Computed values

[DD-r²SCANH+SOC] LuCuO2 [P63/mmc]: computed minimum direct band gap = 4.661 eV
[DD-PBE0] AgAuBeS4Si [I-4, tetragonal]: computed E_gap = 2.75 eV
[PET-MAD-S 1.6 (machine-learned potential)] Br6Fr2KY [Fm-3m, cubic]: G_Hill = 6.37 GPa, Hill-averaged Young's modulus = 16.58 GPa, elastic stiffness constant C11 = 33.81 GPa, elastic stiffness constant C12 = 3.91 GPa, elastic stiffness constant C44 = 3.30 GPa, νH = 0.301
[PET-OMat-S (machine-learned potential)] AsGeV [I4mm, tetragonal]: elastic stiffness constant C44 = 101.2 GPa, νH = 0.178, polycrystalline P-wave velocity = 5.882 km/s, transverse elastic wave velocity in the polycrystal = 3.682 km/s, Debye temperature ΘD from the average sound velocity = 489.1 K
[GGA-PBEsol] AgF6NaPt [P312, trigonal] (remark: doubtful: two programs disagree under PBEsol): computed E_gap = 1.86 eV
[GGA-PBEsol] Al4As2NP [P-42m, tetragonal], (001) plane strained biaxially by -1%: lowest zone-center optical phonon frequency (negative if imaginary) = 98.74 cm⁻¹
[vdW-DF-cx] V2WRh [P4/mmm]: lowest zone-center optical phonon frequency (negative if imaginary) = 134.7 cm⁻¹
[PET-MAD-S 1.6 (machine-learned potential)] Au2HgSSe3Si [Cm, monoclinic]: lowest zone-center optical phonon frequency (negative if imaginary) = 21.82 cm⁻¹
[PBEsol+DMFT] Co2GdGe2 [I4/mmm, tetragonal] (remark: not the ground state; 4f levels left out): computed E_gap = 0.00 eV
[PET-OMAD-S (machine-learned potential)] Cu2Ti [P6/mmm, hexagonal]: compression modulus = 137 GPa
[MACE-MPA-0 (machine-learned potential)] delafossite CoO2Pd [R-3m, rhombohedral], -0.75% uniaxial deformation along [1-100]: atomic volume = 10.9 Å^3/atom
[MACE-MPA-0 (machine-learned potential)] Ga3Ru4Zr [P4/mmm, tetragonal] (remark: without LO-TO splitting): highest optical phonon frequency at Γ = 224 cm⁻¹